{"compound": "ruthenium", "space_group": "#194", "system": "one argon atom captured by a single vacancy, nearest neighbors of Ar: 12 Ru", "method": "r²SCAN", "net Bader charge of argon [e]": -0.16, "argon atomic volume V from Bader partitioning [Å³]": 13.2}